{"formula": "alpha-quartz silicon(IV) oxide", "case": "Ge_{Si}-V_{O} associate, charge +1, spin 1/2, about C1 symmetry, nucleus: Si with 4 O at 1.61 to 1.62 Å, 3.2 Å from the atom with the most spin", "xc": "hybrid DFT (HSE06)", "remark": "this charge is never the stable one; the isotropic part lacks core polarization", "isotropic hyperfine interaction with the ²⁹Si nucleus [MHz]": -24.8, "anisotropic ²⁹Si hyperfine constant b (A∥ = a + 2b) [MHz]": -2.23}
{"formula": "InGaZnO4 (amorphous)", "case": "In atom (bonded to 6 O; 3.02 Å from the defect) at interstitial H (charge +1; as a hydroxyl; nearest metals Ga at 2.5 Å, Zn at 2.5 Å, Zn at 2.7 Å, Ga at 2.8 Å and Ga at 3.0 Å)", "xc": "DFT (r2SCAN)", "remark": "such values missed their lab check, which had only other elements; a learned potential made the glass; includes a lasting rearrangement of the glass", "¹¹⁵In NMR quadrupolar coupling parameter C_Q [MHz]": 201, "ηQ": 0.73}
{"formula": "clean Ru(0001)", "case": "reaction Ru(PhEt)(Et-chd) → Ru(PhEt)* + Et-chd* (Ru(PhEt)(Et-chd) = (1-ethyl-1,4-cyclohexadiene)(ethylbenzene)ruthenium) at a full inhibitor layer of butanal (bound by butanal → C4H7O* + ½ H2; 3.8 per nm²), less one molecule per cell,, 1.57 nm² supercell", "xc": "optB88-vdW//r2SCAN+rVV10", "remark": "not checked against measurements; from a constrained structure, not a true saddle; the inhibitors move aside, over an unknown barrier", "saddle-point energy relative to the isolated reactants [eV]": 0.87, "transition-state energy relative to the adsorbed state [eV]": 1.97, "ΔE‡ shift of the TS level by the inhibitor (inhibited − uninhibited, best site on each) [eV]": 2.69}
{"formula": "a-Al2O3 with a surface OH coverage of 7.2 per nm²", "case": "trichloro(cyclopentadienyl)hafnium adsorbed, 1.11 nm² supercell", "xc": "transition-state theory on r2SCAN+rVV10", "remark": "not checked against measurements; includes a surface proton's move; one patch of a glass that a learned potential made; the slab has a lower form", "activation energy for molecular desorption from the Arrhenius equation at 250 °C [eV]": 1.74, "log₁₀ of the Arrhenius prefactor for desorption of the intact molecule, in s⁻¹, at 250 °C": 19.0, "decadic logarithm of the molecular desorption rate constant in s⁻¹ at 150 °C": -1.8, "decadic logarithm of the molecular desorption rate constant in s⁻¹ at 250 °C": 2.2, "decadic logarithm of the molecular desorption rate constant in s⁻¹ at 350 °C": 4.9, "decadic logarithm of the molecular desorption rate constant in s⁻¹ at 450 °C": 6.8}
{"formula": "Si(110), with one H on each top Si atom", "case": "etch step (*Si)(*SiH)2SiH + H2O(g) → (*Si)(*SiH)SiH(OH) + *SiH2 (H2O breaking the Si-Si chain bond), 1.25 nm² cell", "xc": "HSE06-D3(BJ)//r2SCAN+rVV10", "remark": "r2SCAN+rVV10 missed its lab check on barriers", "ΔE‡ relative to the adsorbed reactants [eV]": 1.88, "ΔETS vs. isolated reactants [eV]": 1.75, "Ea (reverse) [eV]": 1.44, "effective barrier (largest energy rise from an earlier to a later state along the pathway) [eV]": 1.88}
{"formula": "gas-phase ion-pair formation e⁻ + MoCpBr → MoCp⁺ + Br⁻ + e⁻", "xc": "PBE0-D3(BJ)//ωB97X-D3(BJ)", "remark": "not checked against measurements", "0 K thermochemical threshold energy [eV]": 7.21}
{"formula": "t-HfO2 (100) slab in vacuum (P42/nmc, 8 cation layers)", "case": "hkl for a 3.6 × 3.6 × 5.2 Å cell, 3 O_ads (peroxo) per 37 Å² cell per side", "xc": "r2SCAN+rVV10", "remark": "not checked against measurements; it may have no barrier to the lower form; only metastable", "ECN of cation layer 1 from the higher-vacuum-level face": 6.8, "ECN of cation layer 2 from the higher-vacuum-level face": 7.2, "ECN of cation layer 3 from the higher-vacuum-level face": 6.8, "ECN of cation layer 4 from the higher-vacuum-level face": 6.9, "ECN of cation layer 5 from the higher-vacuum-level face": 6.8, "ECN of cation layer 6 from the higher-vacuum-level face": 7.3}
{"formula": "MoOF3(ads) on Mo(110)", "xc": "r2SCAN+rVV10//rev-vdW-DF2", "remark": "the same calculation in rev-vdW-DF2 missed its lab check", "ΔE_ads (negative for stable adsorption) [eV]": -4.56, "energy of formation from Mo(s), HF(g), H2O(g) and H2(g) [eV]": -4.53}
{"formula": "wurtzite AlN with Zn on 12.5% of the cation sites and Zr on 12.5% of the cation sites", "case": "stress-free, one quasi-random Al36Zn6Zr6N48 cell, uniform polarization reversal through the layered hexagonal structure", "xc": "DFT (r2SCAN)", "remark": "not checked against measurements", "energy barrier to polarisation reversal, ΔEb [meV per formula unit]": 179.7, "energy of the switched state referenced to the as-built state, dopants staying on the same sites [meV per formula unit]": -7.9, "c-axis spontaneous polarization, half the polarization change on switching [μC/cm2]": 120.6}